InAlP2 (P-4m2) with Mg on 12.5% of the Al sites (1.4×10²¹ cm⁻³) (ordered alloy, periodic array of neutral dopants, at the undoped r2SCAN lattice, no spin-orbit coupling) was studied in TASK on r²SCAN geometries (remark: not checked against measurements), where its undoped-host energy of the Γ–Z conduction valley 0.21 of the way from Γ toward Z, measured from the CBM equals 0.108 eV, its change upon doping in the energy offset from the CBM of the conduction valley at fractional position 0.21 on the path from Γ to Z equals 0.019 eV, its conduction valley energy at R relative to the CB edge, undoped host equals 0.102 eV and its doping-induced change in the energy of the R-point electron valley above the conduction band edge equals -0.021 eV.
B on the Si site in NbSi2 (niobium disilicide) (space group P6_222) was studied in r2SCAN meta-GGA (remark: not checked against measurements), where its defect formation energy relative to the lowest-energy B site at the Si-rich limit where a native defect becomes spontaneous equals 2.24 eV.
Within ωB97X-D3(BJ), the vapor-phase ligand metathesis of SiBr(CH3)3 with Al(CH3)3 giving Si(CH3)4 and Al(CH3)2Br is found to have a ΔS_rxn at 298 K and 1 bar of -11.9 J/(mol K) and a zero-point vibrational energy contribution to the heat of reaction of 4.1 kJ/mol.
Within ωB97M-V/C-PCM//B3LYP-D4, Sn-O bond scission by aqueous HF2⁻ in SnF3-OSi(OH)3 (a model cluster for Sn silicate) (3 further explicit waters, etchant at 1 mol/L, a path on which the metal first binds the new group) (remark: this method missed its lab check; the metal has fewer neighbors than in many solids, so may react far more easily than its film; the metal may hold too few waters; ωB97M-V's barriers on metals are below measured ones; forms with a further bridge, which can be much lower, were left out) is found to have a Δ‡G at 25 °C (greatest increase from the reactants or any preceding local minimum) of 58.1 kJ/mol and a log10 of the per-bond transition state theory rate in s⁻¹ at 25 °C in 1 M etchant of 2.6.
an additional nickel atom in an amorphous SiBCN matrix containing 8% hydrogen (charge +2, Fermi level at mid-gap, mean over cells' lowest sites) was studied in PBEsol on r²SCAN geometries (remark: not checked against measurements; the glass is a bond-switching model; the guest binds to a flaw of the glass in some cells; an electronic state is unsure; the glass settled further in some cells; this method may prefer other sites), where its solution energy with respect to elemental bulk Ni equals 1.07 eV and its incorporation energy relative to an isolated Ni atom equals -4.39 eV.
Within binary-encounter-Bethe (BEB) theory on Hartree-Fock orbitals with an ωB97M-V threshold, gaseous Hf(OMe)4(OMe2) (name: (dimethyl ether)tetramethoxohafnium) (remark: not checked against measurements) is found to have a maximum total electron ionization cross section σ_max of 28.9 Å² and an electron kinetic energy at the ionisation cross-section peak (E_peak) of 84 eV.
An O atom (bonded to 1 In and 2 Ga; 2.52 Å from the defect) at an O vacancy holding one H (charge -1; as H on metal; the missing O was bonded to 1 In and 2 Ga; nearest metals In at 1.7 Å, Ga at 1.9 Å, Ga at 1.9 Å, Ga at 3.2 Å and Ga at 3.6 Å) in amorphous In-Ga-Zn-O (In:Ga:Zn = 1:4:1) was studied in HSE06 on r²SCAN geometries (remark: such values missed their lab check; a learned potential made the glass; metals trap two of the electrons, and in HSE06 such forms are almost never as stable as charge +1; the sign means little, as η is near 1), where its oxygen-17 quadrupolar coupling C_Q equals -4.42 MHz.
The reaction O-MoCl4* + H2O2 → O-MoCl3(OOH)* + HCl (co-reactant's ligand exchange; following O-H* + MoCl5 → O-MoCl4* + HCl; the grafted Mo is bonded to one O of the surface) on low-cristobalite SiO2(101) with 4.9 single silanol groups per square nanometre (1.63 nm² cell) was studied in rev-vdW-DF2//r²SCAN+rVV10 (remark: r2SCAN+rVV10 missed its lab check on barriers; a lower path may exist; the saddle may be that of another motion), where its Ea (relative to the adsorbed state) equals 0.78 eV and its TS energy vs. separated reactants equals -0.23 eV.
W(s) formation from WF6(g) and 3 HCHO(g) with 3 CO(g) and 6 HF(g) as by-products was studied in optB88-vdW//rev-vdW-DF2 (remark: this method missed its lab check, putting depositions too far uphill), where its ΔEel for the reaction equals 4.34 eV, its reaction free energy at 200 °C with each gas at 1 bar equals 0.83 eV, its reaction free energy at 300 °C with each gas at 1 bar equals 0.14 eV and its reaction free energy at 400 °C with each gas at 1 bar equals -0.56 eV.
[Ca(C2H7O7P2)(H2O)5]⁺(aq) = [Ca(C2H6O7P2)(H2O)5](aq) + H⁺(aq) (ligand, in any protonation state: 1-hydroxyethane-1,1-diphosphonate) was studied in LC-ωPBE-D3(BJ)/SMD//B3LYP-D4 with no outer waters and a literature proton hydration energy (remark: the same calculation in ωB97M-V/SMD missed its lab check; the method's mean absolute error on like measurements is 4.1 log units), where its pK_a at 25 °C equals 1.3.
Within rev-vdW-DF2, the band of the symmetric Mo-S stretch of SH bonded to three Mo (one mode per cell) at the reacting site after the step H2S → SH* + H* (H2S dissociates at a bond to H) on Mo(110)-(2×1)-O with O in threefold hollows at half-monolayer coverage (1.1 nm² cell) (remark: not checked against measurements; the product may have lower forms) is found to have an infrared intensity per cell for polarization perpendicular to the surface of 1.1 km/mol.
Zr on Pt's site in free-standing monolayer 1T-PtSe2 was studied in rev-vdW-DF2 (remark: such values missed their lab check), where its donor level (+1/0) above Ev equals -0.16 eV, its donor level (+1/0) below Ec equals 1.46 eV and its ε(+1/0) − E_vac equals -6.02 eV.
Within HSE06 on r²SCAN geometries, Ta-substituted β-Ga2O3 (C2/m, Ta on Ga sites, Ta/(Ta+Ga) = 4.17 at.%, 1.6×10²¹ cm⁻³) (periodic array of neutral dopants, site beside 6 O, at the undoped r2SCAN lattice, site symmetry m, no spin-orbit coupling) (remark: not checked against measurements) is found to have an electron Fermi energy referenced to the conduction band edge of 1.370 eV.
Within HSE06 on r²SCAN geometries, a Zn atom (bonded to 4 O; 3.70 Å from the defect) at an O vacancy holding two H (charge 0; as two H on metals; the missing O was bonded to 1 In, 1 Ga and 1 Zn; nearest metals Ga at 1.7 Å, Zn at 2.1 Å, In at 2.2 Å, Zn at 3.4 Å and Ga at 3.5 Å) in amorphous In-Ga-Zn oxide (In:Ga:Zn = 2:1:2) (remark: such values missed their lab check; a learned potential made the glass) is found to have a ⁶⁷Zn C_Q of 20.7 MHz.
SiBr3CH3(ads) → SiBr2CH3(ads) + Br(ads) on HfSi(210) (Si termination, b < c < a setting) was studied in optB88-vdW//rev-vdW-DF2 (remark: not checked against measurements), where its reaction energy E_rxn, non-interacting separate adsorbates equals -2.09 eV.
Within r²SCAN+rVV10, the reaction H2O(g) + Cl* → OH* + HCl(g) (exchange with a surface group; the molecule's H atom bonds to the surface group's Cl atom, and the rest of the molecule stays on the surface) at a surface In atom on otherwise H-terminated InN(0001) (H on three top atoms in four, a neighbouring In bears H, 1.30 nm² cell) (remark: not checked against measurements; no saddle was found) is found to have an Ea (relative to the adsorbed state) of 2.04 eV.
An O atom (bonded to 1 In and 3 Zn at 1.99 to 2.08 Å) in non-crystalline In-Zn oxide of metal composition In:Zn = 1:5 (defect-free, quenched sample 3) was studied in r2SCAN meta-GGA (remark: such values missed their lab check; a learned potential made the glass), where its oxygen-17 quadrupolar coupling C_Q equals -2.52 MHz and its electric-field-gradient (EFG) asymmetry η equals 0.47.
the reaction COOH* → CO2* + H* on Si-terminated ZrSi2(021) (axes c < a < b) was studied in harmonic transition-state theory on rev-vdW-DF2 (remark: this method missed its lab check on barriers), where its log10 of the forward rate coefficient in s⁻¹ at 200 °C equals 7.3, its log10 of the forward rate coefficient in s⁻¹ at 300 °C equals 8.2, its log10 of the forward rate coefficient in s⁻¹ at 400 °C equals 8.8 and its log10(k_rev/s⁻¹) at 300 °C, per site at unit coverages equals 5.3.
Within HSE06 on r²SCAN geometries, a Zn atom (bonded to 4 O at 1.93 to 2.02 Å) (the higher in coupling of 2 such) in amorphous In-Ga-Zn-O (In:Ga:Zn = 1:3:6) (defect-free, quenched sample 7) (remark: such values missed their lab check; a learned potential made the glass) is found to have a ⁶⁷Zn C_Q of 16.8 MHz.
Within RPBE//r²SCAN+rVV10, tetragonal SrTiO3(001) with SrO termination, initially bare, after uptake of 14.9 HCl/nm² (1.21 nm² cell) (remark: a lower structure may exist; a rebuilt layer, which a real surface needn't reach) is found to have a vacuum level offset between the modified and unmodified surfaces (modified minus unmodified), referenced to the bulk-like region of the slab of 4.20 eV.
Within r2SCAN meta-GGA, a (110) slab of Au (gold) (space group Fm-3m) (16.0 Å slab, relaxed in the 1×1 cell, cut between atomic planes 1.46 Å apart, for the Au atom 1.26 Å below the outermost atom) is found to have an outward displacement from the ideal bulk position of 0.08 Å, a lateral displacement relative to the bulk-terminated position of 0.00 Å, a partial charge from Bader analysis of 0.01 e and a nearest-neighbour Au-Au distance of 2.822 Å.
SiH2Cl2 on the fully Ge–H terminated Ge(110) surface (coverage 0.74 per nm², intact) was studied in RPBE-D3//r²SCAN+rVV10 (remark: not checked against measurements), where its adsorption energy, negative when adsorption is favourable equals -0.27 eV.
Within rev-vdW-DF2, an antiparallel MgBr2/SnSe2 heterobilayer with AbC BaC stacking (MgBr2 on top) (sites lettered from the bottom, anions in capitals, strained to a common lattice) (remark: not checked against measurements) is found to have a calculated band gap of 0.68 eV.
GaP (F-43m) at a substitutional Ge doping level of 3.9×10²⁰ cm⁻³ (P-site dopant fraction x = 1.56%) (periodic array of neutral dopants, at the undoped r2SCAN lattice, no spin-orbit coupling) was studied in r2SCAN meta-GGA (remark: the same calculation in HSE06 missed its lab check), where its conductivity effective mass of the undoped host with the same number of holes in the rigid-band model equals 0.440 m₀ and its rigid-band unscreened plasma energy of the pristine host at equal hole density equals 1.10 eV.
Within r2SCAN meta-GGA, the hcp Ru(0001) / AlNi-terminated Cmmm Ni5Al3(001) junction (listed from the bottom up, matched at 15:4 surface cells, strained by up to 2.7%, each crystal's close-packed rows turned from the last one's by 14°) (remark: an idealized interface) is found to have a d_int between the lower Ru and the upper Ni5Al3 of 2.18 Å, an interfacial Ru-Al bond length (shortest), lower Ru and upper Ni5Al3 of 2.42 Å and an interfacial Ru-Ni bond length (shortest), lower Ru and upper Ni5Al3 of 2.46 Å.
The complex formed by Ta on the Zr site and Al on the Zr site in monoclinic zirconia (charge +1, spin 1/2, about C1 symmetry, nucleus: O with 3 Zr at 2.04 to 2.19 Å, 2.78 Å from the atom with the most spin) was studied in HSE06 hybrid DFT (remark: a lower, rearranged state exists), where its l = 1 component of the spin population in the atom's PAW sphere equals 0.034 electrons.
Within LAK on r²SCAN geometries, AlSb (F-43m) at a substitutional C doping level of 5.4×10²⁰ cm⁻³ (Sb-site dopant fraction x = 3.12%) (periodic array of neutral dopants, at the undoped r2SCAN+rVV10 lattice, no spin-orbit coupling) (remark: the same calculation in HSE06 missed its lab check) is found to have a conductivity effective mass of the undoped host with the same number of holes in the rigid-band model of 0.421 m₀ and a rigid-band unscreened plasma energy of the pristine host at equal hole density of 1.32 eV.
Within LAK on r²SCAN geometries, an O atom (bonded to 4 Zn; 3.13 Å from the defect) at interstitial H (charge -1; as a hydroxyl; nearest metals Zn at 2.3 Å, Zn at 2.4 Å, Zn at 2.4 Å, Zn at 2.7 Å and Ga at 2.9 Å) in non-crystalline Ga-Zn oxide of metal composition Ga:Zn = 1:2 (remark: such values missed their lab check; a learned potential made the glass; it may ionize in a larger cell; metals trap two of the electrons, and in HSE06 such forms are almost never as stable as charge +1; includes a lasting rearrangement of the glass) is found to have an oxygen-17 quadrupolar coupling C_Q of 1.97 MHz.
Interstitial Cr in ordered Ga0.25Al0.75P (space group P-43m) (an ordered alloy) was studied in r²SCAN with HSE06 band edges (remark: a lower state may be missing; a charge may not be stable), where its zero-phonon line energy E_ZPL for capture of an electron by the defect with charge +2 equals 2.08 eV, its Franck–Condon shift for electron capture at charge +2 equals 0.15 eV, its mean phonon energy of the q → q − 1 electron-capture transition with q = +2 equals 48 meV, its Huang–Rhys factor (lower bound) for electron capture in the +2 charge state equals 3.2, its classical electron capture barrier for charge state +2 equals 6.09 eV and its 300 K emission peak width (FWHM) for capture of a CBM electron by the +2 charge state equals 0.24 eV.
Within CCSD(T)//PBE0-D3(BJ), the gas-phase reaction NiI2 + H2 → NiHI + HI (remark: not checked against measurements; the saddle lies below the separated products; the program warned about an electronic state; a large T1 diagnostic; oxidative addition wasn't searched) is found to have a one-step barrier height in enthalpy at 298 K with respect to the free reactants of 131.0 kJ/mol.
Ca on C's site in C (space group Fd-3m) (neutral) was studied in HSE06 (partly with r²SCAN force constants) + T-matrix and Boltzmann transport (remark: the same calculation in r2SCAN missed its lab check; rough, as it's largely extrapolated to long waves; rough, as its electronic state depends on the k-points), where its κph (T = 300 K, n_def = 1 × 10²¹ cm⁻³) equals 187 W/m-K.
Within PBEsol on r²SCAN geometries, Au on Nb's site in amorphous NbN (mean over sites) (remark: not checked against measurements; a learned potential made the glass; some hops differ from the host atom's; only 1 site gave a value; sites were chosen for an easy hop of the host's atom) is found to have a defect-pair binding energy with a neighbouring V_Nb (positive: attractive, negative: repulsive) of 0.05 eV and a vacancy-hop activation energy relative to Nb self-diffusion (migration barrier difference minus binding energy) of -2.42 eV.